Computed values

According to r2SCAN with semicore states, an O atom (bonded to 1 In, 1 Ga and 2 Zn at 1.92 to 2.25 Å) in underdense amorphous InGaZnO4 of density 5.24 g/cm³ (defect-free, melt-quenched sample 2) (remark: such values missed their lab check; a learned potential made the glass) has a ¹⁷O quadrupole coupling constant (C_Q) of 1.69 MHz. At the r2SCAN level, an O atom (bonded to 4 In at 2.11 to 2.39 Å) in amorphous mixed oxide of indium, gallium and zinc in the atomic proportions 10:1:1 (defect-free, melt-quenched sample 1) (remark: such values missed their lab check; a learned potential made the glass) shows a ¹⁷O quadrupole coupling constant (C_Q) of 3.31 MHz and an asymmetry η_Q of the quadrupole coupling tensor of 0.31. At the LAK on r2SCAN geometries level, an O atom (bonded to 4 Zn at 1.94 to 2.01 Å) in amorphous In-Zn oxide (In:Zn = 1:5) (defect-free, quenched sample 2) (remark: such values missed their lab check; a learned potential made the glass) shows a ¹⁷O quadrupole coupling constant (C_Q) of 1.50 MHz. According to LAK on r2SCAN geometries, an O atom (bonded to 4 In; 3.28 Å from the defect) at an O vacancy (charge 0; the missing O was bonded to 4 In; nearest metals In at 1.5 Å, In at 2.1 Å, In at 2.2 Å, In at 2.6 Å and Zn at 3.7 Å) in amorphous mixed oxide of indium, gallium and zinc in the atomic proportions 5:1:6 (remark: such values missed their lab check; a learned potential made the glass) has a ¹⁷O quadrupole coupling constant (C_Q) of 1.53 MHz. At the LAK on r2SCAN geometries level, an O atom (bonded to 4 Ga; 3.08 Å from the defect) at an O vacancy holding one H (charge +1; as H on metal; the missing O was bonded to 3 Ga; nearest metals Ga at 1.7 Å, Ga at 2.0 Å, Ga at 2.0 Å, Ga at 2.9 Å and Ga at 3.1 Å) in glassy Ga2O3 (remark: such values missed their lab check; a learned potential made the glass; the sign means little, as η is near 1) shows a ¹⁷O quadrupole coupling constant (C_Q) of 2.33 MHz. According to LAK on r2SCAN geometries, an O atom (bonded to 1 In, 1 Ga and 2 Zn; 3.92 Å from the defect) at an O vacancy (charge +2; the missing O was bonded to 1 Ga and 2 Zn; nearest metals Zn at 2.0 Å, Ga at 2.1 Å, Zn at 2.3 Å, In at 3.5 Å and Ga at 3.6 Å) in amorphous mixed oxide of indium, gallium and zinc in the atomic proportions 4:2:3 (remark: such values missed their lab check; a learned potential made the glass) has a ¹⁷O quadrupole coupling constant (C_Q) of -2.40 MHz.